DFT results

4H-SiC in #186, complex formed by boron on the carbon site and a silicon vacancy defect, at h-C and h-Si lattice sites, total magnetization 0 μB for q = +1 and 1 μB for q = 0 | DD-r2SCAN (remark: one charge is never the lowest (negative U); the same atoms are lower as another defect; the spin is unsure; it has rearranged away from the named sites; the carrier changes its orbital on the way; such barriers missed their lab check, and real ones can be far lower) | Marcus activation energy for electron capture by the defect in charge state +1 0.16 eV | classical hole capture barrier at charge 0 from the configuration coordinate diagram 2.27 eV | hole capture barrier from Marcus theory (initial charge state 0) 1.39 eV
Si-I, complex formed by a substitutional germanium dopant and a substitutional platinum dopant, spin-polarized, total moment 1 μB at charge state +1 and 0 μB at charge state 0 | DD-r2SCAN (remark: the spin is unsure; the pair isn't bound at some charges; other motions may carry the capture; the carrier changes its orbital on the way; such barriers missed their lab check, and real ones can be far lower) | Marcus activation energy for electron capture by the defect in charge state +1 0.54 eV
monoclinic ZrO$_{2}$ in #14, nitrogen on the oxygen site, oxygen site having 3 zirconium neighbours, mean distance 2.09 Å, excess of spin-up over spin-down worth 1 μB at charge +4 and 0 μB at charge +3, charge +3 relaxed to a metastable form | r²SCAN (remark: it has rearranged away from the named sites; one charge is never the lowest (negative U); other motions may carry the capture; from an extrapolated curve; such barriers missed their lab check, and real ones can be far lower) | Marcus activation energy for electron capture by the defect in charge state +4 0.37 eV
wurtzite GaN in P63mc, Sc on Ga's site next to interstitial N, net spin 1 μB at charge +2 and 2 μB at charge +1 | HISS (remark: the carrier changes its orbital on the way; such barriers missed their lab check, and real ones can be far lower) | hole capture barrier from Marcus theory (initial charge state +1) 0.09 eV